With HSE06, we obtain for interstitial O atom in the vicinity of the a-HfO2/a-InGaZn4O7 interface (amorphous InGaZn4O7 side of interface 2, depth 5.1 Å, bound to 2 Ga and 2 Zn in the 0 charge state, 2 Ga and 2 Zn in the -2 state) (remark: one site in one model; the glass itself may hold the carrier; the defect moves or rebonds away from this site; this method missed its lab check) an E_t − E_v (0/-2), a-InGaZn4O7 of 1.73 eV, a thermodynamic transition level (0/-2), energy below the conduction band minimum of amorphous InGaZn4O7 of 0.74 eV, an E_t − E_v (0/-2), a-HfO2 of 1.76 eV and a thermodynamic transition level (0/-2), energy below the conduction band minimum of amorphous HfO2 of 3.79 eV.